Simulation summary

The point defect As(Se) in MgZnSe2 (P-4m2) (ordered phase of the alloy) was studied in DD-RSH-CAM, where its distance from the As atom to its nearest neighbour, Se (charge +4) equals 2.37 Å, its displacement of the As atom from the lattice site (charge +4) equals 1.86 Å, its distance from the As atom to its nearest neighbour, Se (charge +3) equals 2.43 Å, its displacement of the As atom from the lattice site (charge +3) equals 1.59 Å, its distance from the As atom to its nearest neighbour, Zn (charge +1) equals 2.48 Å and its displacement of the As atom from the lattice site (charge +1) equals 0.64 Å.